First-principles data

formula & space group & system & functional & remark & energy of defect formation with the Fermi level at the gap centre [eV] \\
\hline
WSeS & P-6m2 & point defect F_Se, optimal growth conditions for forming the defect & r2SCAN+rVV10 with HSE06 band edges & further charges may be stable & 1.37 \\